Computed values

At the PET-OMat-S (machine-learned potential) level, In2GaAsSb2 (space group Imm2) shows an energy of formation of -0.14 eV/atom.